r2SCAN+rVV10 run on 2H-MoS2 (space group P63/mmc) with Br replacing 2.08% of the S atoms (7.7×10²⁰ cm⁻³), bulk layered crystal, periodic array of neutral dopants, at the undoped r2SCAN+rVV10 lattice, site symmetry 3m (remark: not checked against measurements; another form is close in energy, and other methods may prefer it) finished: mean nearest-neighbor distance of Br = 2.632 Å, displacement of Br from the lattice site = 0.27 Å, magnetic moment per dopant = 0.77 μB, mean nearest-neighbor distance of the replaced atom in the undoped host = 2.405 Å, mean linear lattice strain if the cell were freed = 0.163 %, lattice strain along c if the cell were freed = 0.259 %